Calculated properties

* KAlSnO$_4$ (P31c): DFT-r2SCAN volume 17.4 A^3/atom
* Pb$_3$SnO$_4$ (Pm), biaxial ε$_∥$ = -1%, (001) plane: rev-vdW-DF2 energy relative to the unstrained structure 1.503 meV atom⁻¹, mean in-plane normal stress in the tension-positive convention -1.039 GPa